First-principles data

Task: estimate the SCAN result for tetragonal ScNi2Si2 in #139.
Answer: ΔHf -0.83 eV per atom

Q: What does rVV10 give for KSnHI2 in P21/m?
A: The lowest zone-center optical phonon frequency (negative if imaginary) is 19.90 cm⁻¹.

Task: estimate the MACE-MPA-0 (machine-learned potential) result for tetragonal YRu2SiP in #107.
Answer: modulus of rigidity (Hill average) 77.06 GPa, Young's modulus E in the Hill approximation 195.2 GPa, single-crystal elastic constant C11 254.5 GPa, single-crystal elastic constant C12 98.86 GPa, single-crystal elastic constant C13 88.13 GPa and single-crystal elastic constant C33 203.6 GPa

Q: What does DFT (PBEsol) give for Ba2SrO3 in P-3m1?
A: The volume per atom is 19.4 Å3/atom.